First-principles data

compound & space group & system & theory & remark & result \\
\hline
Ge$_{3}$Si & C2, no. 5 & - & rSCAN & - & computed widest gap near the Fermi level 0.914 eV; computed gap between filled and empty levels 0.914 eV \\
ZrPt$_{3}$Se$_{5}$Te$_{3}$ & P3m1, no. 156 & I$_\text{Se}$ center (site 5 of 5), 1 in 15 & r2SCAN meta-GGA & - & density of states within about 0.4 eV of the Fermi level 0.348 states/eV per atom \\
Y$_{2}$Pd$_{2}$In & P4/mbm, no. 127 & (100) surface, 3.8 Å film & optB86b-vdW & - & density of states within about 0.2 eV of the Fermi level 0.737 states/eV per atom \\
KGeO$_{6}$I & P312, no. 149 & - & r2SCAN meta-GGA & doubtful & hole mass (harmonic mean over directions) 4.942 m_e \\